Relaxed structures from a DFT study of HfB2 (P6/mmm); AlB2-type structure, in shear on (0001) along [1-100]

They can include metastable forms, forms that only their symmetry keeps from distorting, and reference structures, such as a clean host or a free molecule. Many lattices were held, and may come from another functional.

The crystal (HfB2), relaxed in r2SCAN with its shear strain held at 1.4% and its other strains free:
{"group": "C2/m", "cell": {"a": 5.432, "b": 3.136, "c": 3.484, "beta": 90.8}, "sites": [["B", "4i", 0.1667, 0.5, 0.5], ["Hf", "2a", 0, 0, 0]]}

The crystal (HfB2), relaxed in r2SCAN with its shear strain held at 3.5% and its other strains free:
{"group": "C2/m", "cell": {"a": 5.433, "b": 3.135, "c": 3.491, "beta": 92.0}, "sites": [["B", "4i", 0.1666, 0.5, 0.5], ["Hf", "2a", 0, 0, 0]]}

The crystal (HfB2), relaxed in r2SCAN with its shear strain held at 7% and its other strains free:
{"group": "C2/m", "cell": {"a": 5.433, "b": 3.133, "c": 3.514, "beta": 93.98}, "sites": [["B", "4i", 0.1665, 0.5, 0.4999], ["Hf", "2a", 0, 0, 0]]}

The crystal (HfB2), relaxed in r2SCAN with its shear strain held at 10.5% and its other strains free:
{"group": "C2/m", "cell": {"a": 5.435, "b": 3.129, "c": 3.553, "beta": 95.91}, "sites": [["B", "4i", 0.1663, 0.5, 0.4996], ["Hf", "2a", 0, 0, 0]]}

The crystal (HfB2), relaxed in r2SCAN with its shear strain held at 14% and its other strains free:
{"group": "C2/m", "cell": {"a": 5.436, "b": 3.124, "c": 3.607, "beta": 97.77}, "sites": [["B", "4i", 0.1661, 0.5, 0.4992], ["Hf", "2a", 0, 0, 0]]}

The crystal (HfB2), relaxed in r2SCAN with its shear strain held at 17.5% and its other strains free:
{"group": "C2/m", "cell": {"a": 5.436, "b": 3.118, "c": 3.674, "beta": 99.55}, "sites": [["B", "4i", 0.1659, 0.5, 0.4985], ["Hf", "2a", 0, 0, 0]]}

The crystal (HfB2), relaxed in r2SCAN with its shear strain held at 21% and its other strains free:
{"group": "C2/m", "cell": {"a": 5.436, "b": 3.11, "c": 3.752, "beta": 101.24}, "sites": [["B", "4i", 0.1657, 0.5, 0.4975], ["Hf", "2a", 0, 0, 0]]}

The crystal (HfB2), relaxed in r2SCAN with its shear strain held at 24.5% and its other strains free:
{"group": "C2/m", "cell": {"a": 5.432, "b": 3.103, "c": 3.841, "beta": 102.84}, "sites": [["B", "4i", 0.1657, 0.5, 0.4961], ["Hf", "2a", 0, 0, 0]]}

The crystal (HfB2), relaxed in r2SCAN with its shear strain held at 31.5% and its other strains free:
{"group": "C2/m", "cell": {"a": 5.407, "b": 3.095, "c": 4.035, "beta": 105.77}, "sites": [["B", "4i", 0.1664, 0.5, 0.4899], ["Hf", "2a", 0, 0, 0]]}

The crystal (HfB2), relaxed in r2SCAN with its shear strain held at 28% and its other strains free:
{"group": "C2/m", "cell": {"a": 5.42, "b": 3.098, "c": 3.935, "beta": 104.35}, "sites": [["B", "4i", 0.166, 0.5, 0.4931], ["Hf", "2a", 0, 0, 0]]}

The crystal (HfB2), relaxed in PBEsol with its shear strain held at 1.4% and its other strains free:
{"group": "C2/m", "cell": {"a": 5.419, "b": 3.129, "c": 3.456, "beta": 90.8}, "sites": [["B", "4i", 0.1667, 0.5, 0.5], ["Hf", "2a", 0, 0, 0]]}

The crystal (HfB2), relaxed in PBEsol with its shear strain held at 3.5% and its other strains free:
{"group": "C2/m", "cell": {"a": 5.419, "b": 3.128, "c": 3.462, "beta": 92.0}, "sites": [["B", "4i", 0.1666, 0.5, 0.5], ["Hf", "2a", 0, 0, 0]]}

The crystal (HfB2), relaxed in PBEsol with its shear strain held at 7% and its other strains free:
{"group": "C2/m", "cell": {"a": 5.42, "b": 3.125, "c": 3.487, "beta": 93.98}, "sites": [["B", "4i", 0.1665, 0.5, 0.4999], ["Hf", "2a", 0, 0, 0]]}

The crystal (HfB2), relaxed in PBEsol with its shear strain held at 10.5% and its other strains free:
{"group": "C2/m", "cell": {"a": 5.42, "b": 3.121, "c": 3.524, "beta": 95.91}, "sites": [["B", "4i", 0.1662, 0.5, 0.4997], ["Hf", "2a", 0, 0, 0]]}

The crystal (HfB2), relaxed in PBEsol with its shear strain held at 14% and its other strains free:
{"group": "C2/m", "cell": {"a": 5.42, "b": 3.115, "c": 3.578, "beta": 97.77}, "sites": [["B", "4i", 0.1659, 0.5, 0.4993], ["Hf", "2a", 0, 0, 0]]}

The crystal (HfB2), relaxed in PBEsol with its shear strain held at 17.5% and its other strains free:
{"group": "C2/m", "cell": {"a": 5.419, "b": 3.109, "c": 3.645, "beta": 99.55}, "sites": [["B", "4i", 0.1656, 0.5, 0.4986], ["Hf", "2a", 0, 0, 0]]}

The crystal (HfB2), relaxed in PBEsol with its shear strain held at 21% and its other strains free:
{"group": "C2/m", "cell": {"a": 5.417, "b": 3.1, "c": 3.724, "beta": 101.23}, "sites": [["B", "4i", 0.1653, 0.5, 0.4976], ["Hf", "2a", 0, 0, 0]]}

The crystal (HfB2), relaxed in PBEsol with its shear strain held at 24.5% and its other strains free:
{"group": "C2/m", "cell": {"a": 5.41, "b": 3.091, "c": 3.813, "beta": 102.82}, "sites": [["B", "4i", 0.1653, 0.5, 0.4963], ["Hf", "2a", 0, 0, 0]]}

The crystal (HfB2), relaxed in PBEsol with its shear strain held at 31.5% and its other strains free:
{"group": "C2/m", "cell": {"a": 5.375, "b": 3.083, "c": 4.015, "beta": 105.72}, "sites": [["B", "4i", 0.1659, 0.5, 0.49], ["Hf", "2a", 0, 0, 0]]}

The crystal (HfB2), relaxed in PBEsol with its shear strain held at 28% and its other strains free:
{"group": "C2/m", "cell": {"a": 5.395, "b": 3.086, "c": 3.91, "beta": 104.32}, "sites": [["B", "4i", 0.1655, 0.5, 0.4933], ["Hf", "2a", 0, 0, 0]]}

The crystal (HfB2), relaxed in RPBE with its shear strain held at 1.4% and its other strains free:
{"group": "C2/m", "cell": {"a": 5.478, "b": 3.162, "c": 3.515, "beta": 90.8}, "sites": [["B", "4i", 0.1667, 0.5, 0.5], ["Hf", "2a", 0, 0, 0]]}

The crystal (HfB2), relaxed in RPBE with its shear strain held at 3.5% and its other strains free:
{"group": "C2/m", "cell": {"a": 5.479, "b": 3.161, "c": 3.521, "beta": 92.0}, "sites": [["B", "4i", 0.1666, 0.5, 0.5], ["Hf", "2a", 0, 0, 0]]}

The crystal (HfB2), relaxed in RPBE with its shear strain held at 7% and its other strains free:
{"group": "C2/m", "cell": {"a": 5.479, "b": 3.159, "c": 3.545, "beta": 93.98}, "sites": [["B", "4i", 0.1665, 0.5, 0.4999], ["Hf", "2a", 0, 0, 0]]}

The crystal (HfB2), relaxed in RPBE with its shear strain held at 10.5% and its other strains free:
{"group": "C2/m", "cell": {"a": 5.481, "b": 3.155, "c": 3.585, "beta": 95.91}, "sites": [["B", "4i", 0.1663, 0.5, 0.4996], ["Hf", "2a", 0, 0, 0]]}

The crystal (HfB2), relaxed in RPBE with its shear strain held at 14% and its other strains free:
{"group": "C2/m", "cell": {"a": 5.482, "b": 3.15, "c": 3.639, "beta": 97.77}, "sites": [["B", "4i", 0.1661, 0.5, 0.4992], ["Hf", "2a", 0, 0, 0]]}

The crystal (HfB2), relaxed in RPBE with its shear strain held at 17.5% and its other strains free:
{"group": "C2/m", "cell": {"a": 5.483, "b": 3.143, "c": 3.707, "beta": 99.55}, "sites": [["B", "4i", 0.1658, 0.5, 0.4985], ["Hf", "2a", 0, 0, 0]]}

The crystal (HfB2), relaxed in RPBE with its shear strain held at 21% and its other strains free:
{"group": "C2/m", "cell": {"a": 5.481, "b": 3.136, "c": 3.787, "beta": 101.23}, "sites": [["B", "4i", 0.1655, 0.5, 0.4975], ["Hf", "2a", 0, 0, 0]]}

The crystal (HfB2), relaxed in RPBE with its shear strain held at 24.5% and its other strains free:
{"group": "C2/m", "cell": {"a": 5.477, "b": 3.128, "c": 3.878, "beta": 102.82}, "sites": [["B", "4i", 0.1655, 0.5, 0.496], ["Hf", "2a", 0, 0, 0]]}

The crystal (HfB2), relaxed in RPBE with its shear strain held at 28% and its other strains free:
{"group": "C2/m", "cell": {"a": 5.468, "b": 3.121, "c": 3.977, "beta": 104.32}, "sites": [["B", "4i", 0.1657, 0.5, 0.4931], ["Hf", "2a", 0, 0, 0]]}

The crystal (HfB2), relaxed in RPBE with its shear strain held at 31.5% and its other strains free:
{"group": "C2/m", "cell": {"a": 5.453, "b": 3.119, "c": 4.077, "beta": 105.75}, "sites": [["B", "4i", 0.1662, 0.5, 0.4901], ["Hf", "2a", 0, 0, 0]]}

The crystal (HfB2), relaxed in RPBE with its shear strain held at 26.18% and its other strains free:
{"group": "C2/m", "cell": {"a": 5.471, "b": 3.125, "c": 3.923, "beta": 103.56}, "sites": [["B", "4i", 0.1658, 0.5, 0.4944], ["Hf", "2a", 0, 0, 0]]}
